Calculated properties

When Ca2ZnTe3 (P6322) is calculated with AM05 (remark: doubtful: the cell and its end members may not have kept one structure), the energy of mixing ΔE_mix (reference states: CaTe and ZnTe, both in space group P63/mmc) is 79.21 meV atom⁻¹.

We ran PBEsol on CaZnTe2 (P-31m) (remark: doubtful: the cell and its end members may not have kept one structure) and found that its energy of mixing ΔE_mix (reference states: CaTe and ZnTe, both in space group P63/mmc) is 91.39 meV atom⁻¹.

We ran PET-OMat-S (machine-learned potential) on CaZn5Te6 (P-31m) (remark: doubtful: the cell and its end members may not have kept one structure) and found that its energy of mixing ΔE_mix (reference states: CaTe and ZnTe, both in space group P63/mmc) is 39.58 meV atom⁻¹.